Simulation summary

When NbSi₄Ti₃ (No. 47) (+1% biaxial strain in the (001) plane) is calculated with DFT-PBEsol, the DOS near EF (about ±0.2 eV) is 0.610 states/eV per atom, the elastic strain energy is 1.346 meV per atom and the ⟨σ∥⟩ (tension positive) is 1.553 GPa.
We ran vdW-DF-C09 on Ir₇Pt (No. 65) (-2.4% biaxial strain in the (010) plane) and found that its DOS near EF (about ±0.2 eV) is 0.933 states/eV per atom, its elastic strain energy is 30.32 meV per atom and its ⟨σ∥⟩ (tension positive) is -15.54 GPa.
When MnO₆Sr₂Ti (No. 123) is calculated with WC (remark: not the ground state; doubtful), the DOS near EF (about ±0.2 eV) is 0.097 states/eV per atom and the spin polarization near the Fermi level is 89.75 %.
We ran DFT-PBE on SrCdO2 (P4/mmm) (remark: doubtful) and found that its DOS near EF (about ±0.2 eV) is 0.014 states/eV per atom.